Computed values

Compound	Space group	Case	Functional	Elastic strain energy [meV/atom]	Mean in-plane normal stress in the tension-positive convention [GPa]
NaLa2TaO6	P2_1/c, monoclinic	-1.6% biaxial strain parallel to (010)	r2SCAN	4.064	-2.995
pyrochlore Lu2Ti2O7	Fd-3m, cubic	(001)-plane biaxial strain: +1%, cell clamped out of plane	PBEsol	3.359	4.687